- first transition state in the aqueous cleavage of the Si-O bond of Si-OH at a corner of the cube Si8O12, whose other corners bear H (a cluster model of SiO2) by acid hydrolysis with H3O⁺, 3 further explicit waters, etchant at 1 mol/L, associative path; at this point: Si-O forms and 2 H transfers: ωB97M-V/SMD//B3LYP-D4 Si-O Wiberg bond order (bond to the leaving group) 0.64, intrinsic atomic orbital charge on the central Si 1.93 e, intrinsic atomic orbital charge on the leaving O -0.73 e, Si-O Wiberg bond order (forming bond) 0.21
- second transition state in the aqueous cleavage of the Si-O bond of Si(CH3)(OH)2-OSiH3 (a cluster model of a low-k organosilicate) by water (helped by acetic acid), 3 further explicit waters, etchant at 1 mol/L, associative path; at this point: Si-O breaks and 2 H transfers: ωB97M-V/SMD//B3LYP-D4 Si-O Wiberg bond order (bond to the leaving group) 0.38, intrinsic atomic orbital charge on the central Si 1.79 e, intrinsic atomic orbital charge on the leaving O -0.90 e
- the first transition state in the aqueous cleavage of the Si-O bond of Si(CH3)2(OH)-OSiH3 (a cluster model of a low-k organosilicate) by HF with H3PO4, 3 further explicit waters, etchant at 1 mol/L, its parts already together, associative path; at this point: Si-F forms and 2 H transfers: ωB97M-V/SMD//B3LYP-D4 Si-O Wiberg bond order (bond to the leaving group) 0.59, intrinsic atomic orbital charge on the central Si 1.70 e, intrinsic atomic orbital charge on the leaving O -1.04 e, Si-F Wiberg bond order (forming bond) 0.30
- third intermediate in the aqueous cleavage of the Si-N bond of Si(NH2)2F-NHSiH3 (a cluster model of silicon nitride) by HF2⁻ with NH4⁺, 3 further explicit waters, etchant at 1 mol/L, its parts already together, associative path; at this point: adduct: ωB97M-V/SMD//B3LYP-D4 Si-O Wiberg bond order (new bond) 0.47
- second intermediate in the aqueous cleavage of the Si-O bond of Si(OH)F2-OSi(OH)3 (a cluster model of SiO2) by F⁻ with NH4⁺, 3 further explicit waters, etchant at 1 mol/L, its parts already together, associative path; at this point: adduct: ωB97M-V/SMD//B3LYP-D4 Si-O Wiberg bond order (bond to the leaving group) 0.57, intrinsic atomic orbital charge on the central Si 1.93 e, intrinsic atomic orbital charge on the leaving O -1.04 e
- intermediate in the aqueous cleavage of the Si-O bond of Si(OH)3-OTi(OH)3 (a cluster model of a silicate of Ti) by HF2⁻, 3 further explicit waters, etchant at 1 mol/L, associative path; at this point: adduct: ωB97M-V/SMD//B3LYP-D4 Si-O Wiberg bond order (bond to the leaving group) 0.54
- fourth transition state in the aqueous cleavage of the Si-O bond of Si(NH2)3-OSiH3 (a cluster model of silicon oxynitride) by HF2⁻ with NH4⁺, 3 further explicit waters, etchant at 1 mol/L, its parts already together, associative path; at this point: Si-O breaks and H transfer: ωB97M-V/SMD//B3LYP-D4 Si-O Wiberg bond order (bond to the leaving group) 0.07, intrinsic atomic orbital charge on the central Si 1.84 e, intrinsic atomic orbital charge on the leaving O -0.92 e
- first transition state in the aqueous cleavage of the Si-O bond of Si-OH at a corner of the cage Si4O6, whose other corners bear H (a cluster model of SiO2) by water (helped by H3PO4), 3 further explicit waters, etchant at 1 mol/L, associative path; at this point: Si-O forms: ωB97M-V/SMD//B3LYP-D4 Si-O Wiberg bond order (bond to the leaving group) 0.84, intrinsic atomic orbital charge on the central Si 1.88 e, intrinsic atomic orbital charge on the leaving O -0.87 e, Si-O Wiberg bond order (forming bond) 0.18